DFT results

crystal & theory & remark & result \\
\hline
Fe-Co-P metallic glass (24 at.% Co and 20 at.% P, balance Fe) & DFT (r2SCAN) & a learned potential made the glass & ρ 7.401 g/cc; CN_avg 12.3; average bond length 2.542 Å; formation energy -0.122 eV per atom \\
a-S-Ge-Te (36 at.% Ge and 14 at.% Te, balance S) & r2SCAN+rVV10 & a learned potential made the glass & ρ 3.525 g/cc; Young's modulus of elasticity 19.5 GPa; CN_avg 2.71; average bond length 2.333 Å; formation energy -0.197 eV per atom \\
amorphous zinc gallium silicon oxide (Ga/(Zn+Ga+Si) = 0.21, Si/(Zn+Ga+Si) = 0.07) & r2SCAN+rVV10 & a learned potential made the glass & ρ 5.113 g/cc; Young's modulus of elasticity 90.5 GPa; cation coordination number (mean) 4.15; average bond length 1.937 Å; formation energy -1.79 eV per atom \\
a-Se-Ge-As (30 at.% Ge and 15 at.% As, balance Se) & r2SCAN+rVV10 & a learned potential made the glass & ρ 4.431 g/cc; Young's modulus of elasticity 20.2 GPa; CN_avg 2.75; average bond length 2.415 Å; formation energy -0.132 eV per atom \\
a-AsSeS (atomic ratio As:Se:S = 20:40:40) & r2SCAN+rVV10 & a learned potential made the glass & ρ 3.473 g/cc; Young's modulus of elasticity 12.3 GPa; CN_avg 2.20; average bond length 2.289 Å; formation energy 0.0325 eV per atom \\
amorphous gallium germanium indium zinc oxide (Ge/(Ga+Ge+In+Zn) = 0.29, In/(Ga+Ge+In+Zn) = 0.29, Zn/(Ga+Ge+In+Zn) = 0.13) & r2SCAN+rVV10 & a learned potential made the glass & ρ 5.457 g/cc; Young's modulus of elasticity 94.7 GPa; cation coordination number (mean) 4.81; average bond length 1.966 Å; formation energy -1.81 eV per atom \\
amorphous Ge20Sn5Se75 & r2SCAN+rVV10 & a learned potential made the glass & ρ 4.353 g/cc; Young's modulus of elasticity 15.6 GPa; CN_avg 2.51; average bond length 2.405 Å; formation energy -0.155 eV per atom \\
a-S-Sb-Ge-Ga (16 at.% Sb, 11.5 at.% Ge and 10 at.% Ga, balance S) & a learned potential & - & ρ 3.401 g/cc; number density (ρ$_{N}$) 37.34 atoms/nm³; ⟨CN⟩ 2.678 \\